First-principles data

formula, space group, theory, remark, heat of formation [eV per atom]
rhombohedral BiAlO3, R3c, PBE+D4, doubtful: it includes the strain energy of another functional's geometry, -2.18
ordered AgBr0.5I0.5, C2/m, revPBE, doubtful: it includes the strain energy of another functional's geometry, -0.32
Pb2SnSe2Te, I4/mmm, MACE-MPA-0 (machine-learned potential), -, -0.48
double perovskite Sr2LiReO6, Fm-3m, SevenNet-l3i5 (machine-learned potential), -, -2.33
1T-TiSe2, P-3m1, rev-vdW-DF2, -, -1.15
In5GaAs3Sb3, Pm, PBE+D4, doubtful: it includes the strain energy of another functional's geometry, -0.07
In3P2As, P-3m1, DFT-PBEsol, -, -0.05
CoNiSi4, C2/m, DFT-PBE, doubtful: it includes the strain energy of another functional's geometry, -0.44